First-principles data

At the DFT (PBEsol) level, GaP shows a static relative permittivity of 12.6. Experiment gives it a static permittivity of 11.1 (cubic). According to DFT (PBE), BaGd$_2$ZnO$_5$ (space group Pnma, No. 62) has a static relative permittivity of 27.0. In experiments on it, the static permittivity is 17.2 (ceramic, at 9.8 GHz). According to HSEsol, Sr2InNbO6 (space group P21/c) has a static relative permittivity of 24.1. In the lab, Sr2InNbO6 (phase not stated) shows a static permittivity of 26 (ceramic, microwave frequency). At the r2SCAN+D3, with HSE06's ε∞ level, CdCr$_2$Se$_4$ spinel (remark: D3 may have made this false) shows a static relative permittivity of 11.2. In experiments on CdCr2Se4 (Fd-3m), the static permittivity is 14.2 (spinel, 295 K).